DFT results

## barium gold phosphide Ba8Au2P [C2/m, No. 12], (110) surface, t_film = 15.9 Å
HSE results
work function Φ: 2.25 eV

## zirconium titanium nitride ZrTiN [C2/m, No. 12], (010) surface, t_film = 4.7 Å
r2SCAN+rVV10 results
surface formation energy: 2.49 J/m2

## cubic ScF3
HSE results
computed largest energy gap near the Fermi level: 8.782 eV
computed E_LUMO − E_HOMO: 8.782 eV

## lanthanum manganese nickel oxide La2MnNiO6 [P21/c, No. 14], (010) surface, t_film = 5.4 Å
GGA-PBEsol results
net magnetic moment μ: 0.50 Bohr magnetons per atom